Calculated properties

When trigonal SnSi3 (space group P3m1) (-2% [0001] uniaxial strain) is calculated with PBEsol, the volume is 23.0 Å³ per atom.